DFT results

PBEsol gives Sb substituting for Al in V2AlC MAX phase in P63/mmc (1 in 8) a substitution energy E_sub of 0.7 eV.
PET-OMat-S (machine-learned potential) gives CuCoPtTi in P21/m, monoclinic a G_Hill of 74.83 GPa, a VRH-averaged elastic modulus E of 197.5 GPa, an ω_max(Γ) of the simulation cell of 255.9 cm^-1, a νH of 0.320, a speed of sound (longitudinal, polycrystalline) of 4.980 km/s and a vt (polycrystal) of 2.563 km/s.